{"compound": "In8AlGaP6Sb4", "space_group": "C2", "method": "HSE06", "volume [Å³/atom]": 28}
{"compound": "Ru4Pd2Ni2Si5Ge3", "space_group": "#8", "method": "r²SCAN", "volume [Å³/atom]": 14}